Calculated properties

HSE06 + Boltzmann transport with a constant relaxation time gives RhP3 (space group Im-3) (r2SCAN structure) (remark: the same calculation in r2SCAN missed its lab check on Hall coefficients for a constant mean free path; its Fermi surface is small, so slight doping could change this greatly; the mean Hall coefficient's sign depends on the scattering that is assumed) a normal Hall coefficient at 295 K (low field, negative for n-type conduction) of 2390 ×10⁻¹⁰ m³/C.

r2SCAN + Boltzmann transport with electron-phonon scattering gives hexagonal WC (space group P-6m2, hexagonal) (remark: this method missed its lab check on Hall coefficients for a constant mean free path) a weak-field ordinary Hall coefficient at 295 K with the magnetic field along the a axis of 13.5 ×10⁻¹⁰ m³/C, a R_H (ordinary, B → 0, B ∥ c, T = 295 K, negative if electron-like) of 21.1 ×10⁻¹⁰ m³/C, a low-field ordinary Hall constant at 295 K, averaged over field directions (positive if hole-like) of 16.0 ×10⁻¹⁰ m³/C and a lattice-scattering-limited Hall mobility at 295 K based on averages over directions of 130 cm² V⁻¹ s⁻¹.

PBEsol + Boltzmann transport with a constant mean free path gives Mg3Co2Ga7 (space group C2/c, monoclinic) (geometry optimized at the r²SCAN level, axis convention a < c < b) (remark: the same calculation in r2SCAN missed its lab check; so anisotropic that a polycrystal's value can lie far from the mean) a low-field ordinary Hall constant at 295 K, averaged over field directions (positive if hole-like) of -0.144 ×10⁻¹⁰ m³/C.

r2SCAN + Boltzmann transport with a constant mean free path gives Mg3Au (space group P6_3cm, hexagonal) (crystal structure from r2SCAN) (remark: this method missed its lab check; a component's sign depends on the scattering that is assumed; may not be converged; the bands' parts of the mean Hall coefficient nearly cancel, so unequal scattering could change even its sign) a weak-field ordinary Hall coefficient at 295 K with the magnetic field along the a axis of 1.80 ×10⁻¹⁰ m³/C, a R_H (ordinary, B → 0, B ∥ c, T = 295 K, negative if electron-like) of -0.668 ×10⁻¹⁰ m³/C and a low-field ordinary Hall constant at 295 K, averaged over field directions (positive if hole-like) of 0.974 ×10⁻¹⁰ m³/C.